DFT results

| Crystal | Symmetry | Case | Method | Remark | Result | expt. |
|---|---|---|---|---|---|---|
| ordered Hf$_{0.25}$Zr$_{0.75}$N | Pm$\bar{3}$m | at the lattice parameters of HfTi$_{3}$N$_{4}$ | r2SCAN | - | Poisson's ratio (Hill) 0.302; speed of sound (longitudinal, polycrystalline) 8.908 km s⁻¹; polycrystalline transverse sound velocity 4.740 km s⁻¹; θ$_{D}$ from elastic constants 729.0 K | - |
| hexagonal rhenium diboride | P6$_{3}$/mmc | uniaxial strain ∥ [1$\bar{1}$00]: +1% | r2SCAN | - | lowest zone-centre optic mode frequency (negative when imaginary) 151.1 cm-1 | - |
| ordered Ga$_{0.5}$Al$_{0.5}$As | P3m1 | - | PBE | - | bulk modulus 65 GPa | - |
| ScLaLuAlO6 | R3 | on the lattice of ScLaBiAlO6 | PBE | - | electron effective mass 1.36 m₀ | - |
| ordered Mg$_{0.125}$Zn$_{0.875}$O | C2/m | under biaxial strain of +1% in the (001) plane | PBEsol | - | distance from magnesium to the furthest atom in its first coordination sphere 2.128 Å; lattice strain perpendicular to the (001) planes -0.977 % | - |
| ScLuAl2O6 | P-3m1 | - | PBE | doubtful: it includes the strain energy of another functional's geometry | heat of formation -3.27 eV per atom | - |
| Cs3Rb | Fm-3m | +2% biaxial strain in the (111) plane | PW91 | - | cell volume per atom 83.3 Å³/atom | - |
| GaAl$_{2}$InO$_{6}$ | R3 | under biaxial strain of +2% in the (0001) plane | PBE | - | electron effective mass 0.28 m₀ | - |
| In$_{6}$ZrBa | P4/mmm | uniaxial strain ∥ [001]: -1% | LDA | - | D(E) averaged from about 0.2 eV below to about 0.2 eV above E$_{F}$ 0.503 states/eV per atom | - |
| Pt$_{3}$CaO$_{6}$ | Cmmm | - | vdW-DF | - | heat of formation -1.25 eV per atom | - |
| zinc-blende cadmium(II) telluride | - | +1% strain along [001], no Poisson relaxation | PBE | - | calculated lowest direct band-gap energy E$_{dir}$ 0.603 eV | unstrained CdTe (zinc blende, F-43m): band gap = 1.5 eV |
| silver antimony disulfide (AgSbS$_{2}$) | Pmmm | under biaxial strain of +2.4% in the (001) plane | r2SCAN+D4 | - | calculated E$_{g}$ 0.00 eV | unstrained AgSbS2 (phase not stated): band gap = 1.72 eV |
| GeRuSi | F$\bar{4}$3m | - | PBEsol | - | mass density 7.040 g/cm³; mean nearest-neighbour (NN) spacing 2.491 Å; lattice parameter a 5.753 Å; mean distance between the germanium site and the 4 closest atoms 2.491 Å | - |
| rubidium cadmium trichloride (RbCdCl$_{3}$) | P6$_{3}$mc | - | PBEsol | doubtful | hole effective mass (harmonic mean over directions) 1.131 m₀ | - |
| Ag2Co2AlGaO6 | Pmm2 | +1.2% biaxial strain in the (001) plane | CHGNet 0.3.0 (machine-learned potential) | not the ground state; doubtful: it relaxed to a cell whose proportions differ from the given one's by over 8% | E$_{strain}$ 1.960 meV/atom; ⟨σ$_{∥}$⟩ (tension positive) 2.041 GPa | - |
| Ge$_{2}$ZrHfO$_{6}$ | P4/mmm | - | PBE | - | cell volume per atom 13.9 Å³/atom | - |